First-principles data

In5GaAs2Sb4 (Cm) / DFT-r2SCAN / lattice constant a 19.46 Å / lattice constant b 4.490 Å / lattice constant c 8.983 Å / density 5.569 g/cm³ / mean distance to the nearest neighbour 2.675 Å / β of the conventional cell 103.3 °
Ga2Te5 (I4/m), Ir substituting for Te (3-fold site), 1 in 20 / DFT (LDA) (remark: doubtful: it includes the strain energy of another functional's geometry) / substitution energy 2.07 eV
Sn5SiGe6 (P1), Pb_Sn center (next to 3 Ge and 1 Sn), substituted fraction x = 1/10 / DFT-HSE06 (remark: doubtful: it includes the strain energy of another functional's geometry) / substitution energy 0.54 eV
Ca4Ir (I41/amd), (001) surface, 4.0 Å film / vdW-DF3-opt2 (remark: doubtful) / work function 2.85 eV
Rh3Sn7 (Im-3m), neutral v_Sn center (4-fold site), 40-atom simulation cell, Rh-rich chemical potentials / DFT-r2SCAN (remark: doubtful) / formation energy 0.04 eV
K3Ta2BiO9 (P-3m1), W substituting for Ta, 1 in 4 / DFT-PBEsol (remark: doubtful: the moment doesn't fit the electron count, so bands are partly filled on this k-mesh) / net spin moment of the cell 0.875 μB / largest spin moment on one atom 0.102 μB
HfTaS2Te2 (P3m1), neutral Hf_Ta center, 24-atom supercell / N12 / density of states within about 0.4 eV of the Fermi level 0.429 states/eV per atom
Bi2In2Te3S3 (Pm) / SCAN+rVV10 / energy of mixing from BiInS3 and BiInTe3 in the R3m structure 39.19 meV/atom
Sc5SnTe5(010) surface (C2/m), 8.7 Å thick / BEEF-vdW (remark: doubtful: it includes the strain energy of another functional's geometry) / surface energy 0.42 J/m2
BaH5O3Br (P4/nmm) / HSE06+D3(BJ) / computed widest gap near the Fermi level 6.365 eV / computed gap between filled and empty levels 6.365 eV
hafnium pentatelluride (Cm) / HSE06+D3 / mean spacing of the layers 7.117 Å
Ti3SnN (Cmcm) / DFT-r2SCAN / lattice constant a 3.120 Å / lattice constant b 11.37 Å / lattice constant c 8.429 Å
La5IrGa2(100) surface (Pbam), 11.9 Å thick / HSE12s / work function 2.49 eV
RhIn6 (P4/mmm), neutral v_In center (site 1 of 3), 28-atom simulation cell, Rh-rich chemical potentials / DFT-r2SCAN / formation energy -0.19 eV
Sr8AuP5 (I-4), neutral v_P center (site 1 of 2), 28-atom simulation cell, with respect to the elemental phases / DFT-r2SCAN / formation energy 3.47 eV
MgZn2S2Se (Imm2) / SOGGA / bulk modulus 68 GPa
Sc2ZrS3 (P63/mmc), neutral S interstitial, 36-atom cell, from the pure elements / DFT-r2SCAN / formation energy 1.68 eV
Co5Ni(10-10) surface (P-62m), 14.8 Å thick / DFT-PBEsol / magnetic moment 1.49 μB/atom
Al5As2P2Sb (Imm2) / DFT-PBEsol (remark: doubtful) / static dielectric constant 11.7
MnFe2Co3 (Cmmm), (010) surface, 6.0 Å film / MEAM (force field) / surface energy 2.12 J/m2
Hf4SeS3Te4 (Cm) / rev-vdW-DF2 / computed band gap 0.00 eV
BaAg4As2(001) surface (P42/mnm), 6.4 Å thick / vdW-DF2 (remark: doubtful: it includes the strain energy of another functional's geometry) / surface energy 0.65 J/m2
B2AsP (Pmc21) / DFT-r2SCAN / energy of mixing from BP and BAs in the P63mc structure 8.456 meV/atom
La2Ni2Ga (Cmmm), neutral La vacancy, 30-atom cell / DFT-HSE06 / density of states within about 0.4 eV of the Fermi level 0.553 states/eV per atom